Calculated properties

Crystal; Space group; Case; Functional; Remark; Result; experiment
MgTe3Zn2; I-4m2; -; DFT-PBEsol; without LO-TO splitting; maximum zone-center phonon frequency (no LO-TO splitting) 285 cm⁻¹; -
SrSnO3; Imma; -; evGW0@r2SCAN; -; calculated band gap Eg 4.0 eV; SrSnO3 (Pnma): band gap 3.93 eV
Cs3AlF6; I4/m; -; rMS-RPBEl; -; conduction-band effective mass 0.46 m_e; -
AlCo5Ga4; P4/mmm; -1.5% uniaxial strain along [110]; DFT-r2SCAN; -; "lattice parameter a 2.819 Å; cell length c 14.32 Å; theoretical density 8.763 g/cc; mean nearest-neighbour distance 2.441 Å; distance from cobalt to the closest atom in its first coordination shell 2.437 Å; maximum first-shell bond length around cobalt 2.472 Å"; -
Na2Nb2S5Se; Cm; on the lattice of Ag2Nb2SeS5; DFT-r2SCAN; -; density of electronic states g(E) within roughly 0.2 eV on either side of the Fermi level 0.156 states/eV per atom; -
Cr2Se3; P-31c; +1% biaxial strain in the (0001) plane; DFT-PBEsol; -; net magnetization 1.2 μ_B/atom; -
CrVO4-type aluminum phosphate; -; -; SevenNet-l3i5 (machine-learned potential); -; enthalpy of formation -2.6 eV/atom; AlPO4 (phase not stated): formation enthalpy -1733.8 kJ/mol (single crystal, 298 K)
Br6Cs2InNa; Fm-3m; -; PET-MAD-S 1.6+D3(BJ) (machine-learned potential); -; V/N 34 Å^3/atom; -